compound	symmetry	system	method	remark	result
NbMoAs2 (niobium molybdenum arsenide)	No. 164	-	GGA-PBE	-	N(E) within ~0.4 eV of E_F 0.461 states/eV per atom
Ga2NP	No. 156	silicon at the gallium position (Si(Ga)) (next to 1 N), dopant: Si, 25%	GGA-PBE	doubtful	N(E) within ~0.4 eV of E_F 0.189 states/eV per atom
Fe	No. 139	neutral single vacancy (V(Fe)), simulation box of 32 atoms	GGA-PBE	-	N(E) within ~0.4 eV of E_F 1.294 states/eV per atom; spin polarization ratio near the Fermi energy 0.10 %; total spin magnetic moment of the cell 2.582 μB; maximum atom-resolved spin moment 2.051 μB
hcp Zn	P63/mmc	(10-10) surface, 6.8 Å film	GGA-PBEsol	doubtful	N(E) within ~0.4 eV of E_F 0.321 states/eV per atom
Mg3AsBi	No. 6	-	GGA-PBE	-	N(E) within ~0.4 eV of E_F 0.084 states/eV per atom
SnWS2Se2	No. 156	-	GGA-PBEsol	-	N(E) within ~0.4 eV of E_F 0.269 states/eV per atom
NbMoN2 (niobium molybdenum nitride)	No. 187	-	GGA-PBE	-	N(E) within ~0.4 eV of E_F 0.416 states/eV per atom
ScNbAlGaSb2	No. 8	-	r²SCAN	-	N(E) within ~0.4 eV of E_F 0.357 states/eV per atom
TiCoSi (titanium cobalt silicide)	No. 189	-	LAK	-	N(E) within ~0.4 eV of E_F 0.597 states/eV per atom
VZrCN	P3m1	P substituting for N, 25% P	r²SCAN	-	N(E) within ~0.4 eV of E_F 0.584 states/eV per atom
Nb2W2S5Te3	Pm	-	LDA	doubtful: the average over energy may be far from the value at the Fermi level itself, and can even change the other way	N(E) within ~0.4 eV of E_F 0.354 states/eV per atom
HfTiN2 (hafnium titanium nitride)	No. 123	carbon at the nitrogen position (C(N)) (next to 4 Hf and 2 Ti), +2% biaxial strain in the (001) plane, 1/16 doping	GGA-PBEsol	-	N(E) within ~0.4 eV of E_F 0.400 states/eV per atom
1T-PtSe2	No. 164	biaxially strained by +1.5% in the (0001) plane	PBE+D3(BJ)	doubtful: the average over energy may be far from the value at the Fermi level itself, and can even change the other way	N(E) within ~0.4 eV of E_F 0.267 states/eV per atom
ZrCuSi2 (zirconium copper silicide)	No. 129	germanium at the silicon position (Ge(Si)) (4-fold site), -1% biaxial strain in the (001) plane (indexed on the ordered cell), 1 in 16	GGA-PBE	-	N(E) within ~0.4 eV of E_F 0.344 states/eV per atom
intermetallic TiNbRu4Al2	No. 166	-	rev-vdW-DF2	doubtful	N(E) within ~0.4 eV of E_F 0.451 states/eV per atom
intermetallic MnFeNi	No. 156	-	BLYP	-	N(E) within ~0.4 eV of E_F 1.575 states/eV per atom
TaMoSe2Te2	P3m1	Bi substituting for Te (next to 3 Mo), under +1.2% of biaxial strain in the (0001) plane, 25% Bi	LDA	doubtful	N(E) within ~0.4 eV of E_F 0.605 states/eV per atom
Na4RuPtSb4 (sodium ruthenium platinum antimonide)	No. 2	neutral platinum antisite on the sodium site (Pt(Na)) (15-fold site), simulation box of 30 atoms	revTPSS	-	N(E) within ~0.4 eV of E_F 0.466 states/eV per atom
ZrNbCN	No. 123	-	GGA-PBE	-	N(E) within ~0.4 eV of E_F 0.377 states/eV per atom
NaBiH6 (sodium bismuth hydride)	No. 148	-	GGA-PBEsol	-	N(E) within ~0.4 eV of E_F 0.084 states/eV per atom
AuCuSn2	P3m1	In substituting for Sn (site 1 of 6), 5.56% In	r²SCAN	-	N(E) within ~0.4 eV of E_F 0.307 states/eV per atom
hexagonal close-packed Al	-	neutral hydrogen at an interstitial site (H(i)), simulation box of 36 atoms	PBE+D3(BJ)	-	N(E) within ~0.4 eV of E_F 0.399 states/eV per atom
Zr2Ti2VN5 (zirconium titanium vanadium nitride)	No. 44	-	r²SCAN	-	N(E) within ~0.4 eV of E_F 0.420 states/eV per atom; spin polarization ratio near the Fermi energy 9.67 %; maximum atom-resolved spin moment 1.403 μB
K2AgBiSb2 (potassium silver bismuth antimonide)	No. 115	germanium at the bismuth position (Ge(Bi)), 1 in every 4 substituted	GGA-PBEsol	-	N(E) within ~0.4 eV of E_F 0.223 states/eV per atom
HfZrTi3MoN6	No. 8	-	PBEsol+SOC	-	N(E) within ~0.4 eV of E_F 0.410 states/eV per atom
ZrCuSiAs	No. 129	tantalum at the zirconium position (Ta(Zr)), 1 in every 8 substituted	GGA-PBEsol	-	N(E) within ~0.4 eV of E_F 0.235 states/eV per atom
TiNbO4 (titanium niobium oxide)	No. 65	-	r²SCAN	doubtful	N(E) within ~0.4 eV of E_F 0.459 states/eV per atom
Hf2ZrTiSi4 (hafnium zirconium titanium silicide)	No. 6	biaxially strained by +4.5% in the ordered crystal's own (001) plane	SCAN	-	N(E) within ~0.4 eV of E_F 0.301 states/eV per atom
AuCuSb	Pmm2	neutral Sb interstitial, 24-atom cell	PBE+D3	-	N(E) within ~0.4 eV of E_F 0.349 states/eV per atom
TiNbC (titanium niobium carbide)	No. 156	neutral nitrogen at an interstitial site (N(i)), simulation box of 27 atoms	GGA-PBEsol	-	N(E) within ~0.4 eV of E_F 0.613 states/eV per atom
Sn3SiGe2	No. 44	-	GGA-PBEsol	-	N(E) within ~0.4 eV of E_F 0.131 states/eV per atom
HfZr3N4	Pm-3m	Ti substituting for Hf, 1 in 4	r²SCAN	-	N(E) within ~0.4 eV of E_F 0.311 states/eV per atom